According to PET-OMAD-S (machine-learned potential), the barium titanium iridium silicide BaTiIr$_{6}$Si$_{4}$ (space group No. 191) has a ΔH$_{f}$ of -0.5 eV atom⁻¹.
At the MACE-MPA-0+D3(BJ) (machine-learned potential) level, InGa3S4 (space group P3m1) (+3% uniaxial strain along [1-100]) shows an energy relative to the unstrained structure of 5.417 meV atom⁻¹ and a uniaxial stress (+ tensile, − compressive) of 2.421 GPa.
At the HSE06@PBE level, ordered Mg$_{0.5}$Zn$_{0.5}$Te (space group No. 8) shows a calculated band-gap energy of 2.4 eV.
At the DFT-r2SCAN level, CdSiN2 (space group P-6m2) (on the lattice of ZnSiN2) shows a mean distance to the closest neighbouring atom of 1.911 Å and an average distance from the Cd site to its 5 nearest neighbors of 1.989 Å.
At the DFT-PBEsol level, W3Mo5N8 (space group P-6m2) (-0.75% uniaxial strain along [0001]) shows an average DOS within approximately ±0.4 eV of the Fermi level of 0.381 states/eV per atom, an energy relative to the unstrained structure of 1.293 meV atom⁻¹ and a uniaxial stress (+ tensile, − compressive) of -5.358 GPa.
According to DFT-PBE, the magnesium zinc oxide MgZn$_{2}$O$_{3}$ (space group No. 36) (-2% (010) biaxial strain) has a first-shell O bond distance (max.) of 2.006 Å and a strain along the (010) plane normal of 2.103 %.
At the PBE+D3(BJ)-ATM level, CuGaSSe (space group P3m1) shows a volume of 21 Å³/atom.
At the PET-OMat-S (machine-learned potential) level, the Ir-Cu-Al compound IrCuAl$_{2}$ (space group No. 123) shows a volume of 14 Å³/atom.
According to LAK, Ca$_{2}$TiSiO$_{6}$ (space group No. 123) ([110] axis strained uniaxially by +1%) (remark: doubtful) has a conduction-band effective mass of 0.64 m_0.
At the DFT-PBE level, the cesium silver fluoride CsAgF$_{2}$ (space group No. 166) shows a ΔH$_{f}$ of -1.7 eV atom⁻¹.
According to DFT-r2SCAN, the potassium iron bismuth arsenide KFe$_{2}$BiAs (space group No. 107) has an average DOS within approximately ±0.2 eV of the Fermi level of 0.490 states/eV per atom, a spin polarisation near the Fermi level of -3.06 % and a maximum spin magnetic moment on a single atom of 2.276 Bohr magnetons.
According to DFT-PBE, K$_{2}$OsCl$_{4}$Br$_{2}$ (space group No. 44) (under 1 GPa) has a calculated band-gap energy of 0.0 eV.
At the PET-OMat-S (machine-learned potential) level, corundum V$_{2}$O$_{3}$ (space group No. 167) (+3% shear deformation between [11$\bar{2}$0] and [1$\bar{1}$00]) shows an energy relative to the unstrained structure of 1.764 meV atom⁻¹ and a τ of 1.842 GPa.
At the DFT-r2SCAN level, the rubidium scandium copper nitride RbScCuN$_{2}$ (space group No. 115) shows an average DOS within approximately ±0.2 eV of the Fermi level of 0.175 states/eV per atom, a spin polarisation near the Fermi level of 34.74 % and a maximum spin magnetic moment on a single atom of 0.368 Bohr magnetons.
According to DFT-r2SCAN, ordered Si$_{0.5}$Sn$_{0.5}$ (space group No. 164) has an average DOS within approximately ±0.2 eV of the Fermi level of 0.252 states/eV per atom.
According to PET-OMAD-S (machine-learned potential), the vanadium molybdenum carbide VMoC$_{2}$ (space group No. 123) (+1.5% (110) biaxial strain) has a volume of 10 Å³/atom.